First-principles data

At the rigid-ion Morse (force field) level, Sn<sub>2</sub>SiGeO<sub>8</sub> in Pmmm, #47 shows a cell volume per atom of 10.4 Å3/atom.
At the PBE+D3 level, Bi<sub>4</sub>S<sub>3</sub>Se<sub>3</sub> in C2/m, #12 (remark: doubtful: it includes the strain energy of another functional's geometry) shows an E<sub>form</sub> of -0.43 eV/atom.
According to revPBE, Ru<sub>4</sub>Mo in P-6m2, #187 has a mean density of states in a window of roughly ±0.4 eV centred on E<sub>F</sub> of 0.916 states/eV per atom.
According to DFT (PBE), Cl substituting for O (site 5 of 5) in Y2GeSiO7 in Cm (1 in 21) has a total magnetic moment per cell of 1 Bohr magnetons and a max. atomic spin moment m<sub>s</sub> of 0.174 Bohr magnetons.